First-principles data

Formula & Symmetry & System & Method & Remark & Result \\
\hline
monoclinic La$_{2}$TaNbO$_{8}$ & #3 & applied [100]–[010] shear of +0.75% & HSE06 & - & mean distance to the nearest neighbour 1.993 Å; shortest distance from Nb to its first shell of neighbours 1.840 Å; longest distance from Nb to its first shell of neighbours 2.250 Å \\
monoclinic Sr$_{2}$CoIn$_{2}$O$_{6}$ & #12 & - & WC & doubtful: it includes the strain energy of another functional's geometry & energy of formation -1.57 eV/atom \\
cubic Ba$_{2}$IrS$_{6}$ & #225 & - & PBEsol & - & energy of formation -0.86 eV/atom \\
Pb2BiTaO6 & C2/m & -2% biaxial strain in the (100) plane & PBEsol & - & hole mass (harmonic mean over directions) 0.478 m_e; energy relative to the unstrained cell 10.36 meV/atom; mean in-plane stress, positive in tension -5.462 GPa \\
trigonal Ta$_{4}$W$_{5}$ & #164 & - & HSE06 & without LO-TO splitting & top optical phonon 201 cm-1 \\
triclinic K$_{4}$AuI$_{2}$Cl & #2 & - & HSE06 & - & calculated smallest direct gap 3.577 eV \\
tetragonal Pt$_{6}$PbAl & #123 & - & PBEsol & - & density of states within about 0.2 eV of the Fermi level 0.518 states/eV per atom; shear modulus (Hill average) 70.33 GPa; Young's modulus (Hill average) 190.9 GPa; elastic constant C11 297.9 GPa; elastic constant C12 197.1 GPa; elastic constant C13 177.7 GPa \\
In2Al5P6As & R3m & - & PET-OMAD-S (machine-learned potential) & - & energy of formation -0.43 eV/atom \\